Calculated properties

When Ag2MnCr2S6(010) (C2/m) (5.1 Å slab) is calculated with PBEsol+SOC, the total magnetic moment per atom is 0.59 μB/atom.
We ran GGA-PBEsol on SrCa2Zn2 (I4/mmm) and found that its atomic volume is 30.5 Å³ per atom.
We ran r²SCAN on a neutral N vacancy (site 2 of 3) in Al2B4N5As (R3) (48-atom cell) and found that its theoretical widest DOS gap near the Fermi level EF is 1.066 eV and its theoretical E_gap (HOMO-LUMO) is 0.522 eV.
When the point defect Ga_Ge in KGeCl3 (P21/m) (1 in every 6 substituted) is calculated with B3LYP, the theoretical widest DOS gap near the Fermi level EF is 2.117 eV, the theoretical E_gap (HOMO-LUMO) is 2.117 eV, the net μ_spin per cell is 1 μ_B and the maximum site-projected spin moment is 0.275 μ_B.